| Crystal | Case | Functional | Remark | Mean I-Ni ICOHP (added I bonded to 1 Al and 1 Ni) [eV] | Mean I-Ni bond order ICOBI (added I bonded to 1 Al and 1 Ni) | Mean I-Al ICOHP (added I bonded to 1 Al and 1 Ni) [eV] | Mean I-Al bond order ICOBI (added I bonded to 1 Al and 1 Ni) |
|---|---|---|---|---|---|---|---|
| NiAl(110) + 13.0 I/nm² (adsorbed on the bare surface) | surface unit cell of 0.92 nm² | r2SCAN+rVV10 | a rebuilt layer, which a real surface needn't reach; from a provisional projection | -1.28 | 0.30 | -4.46 | 0.73 |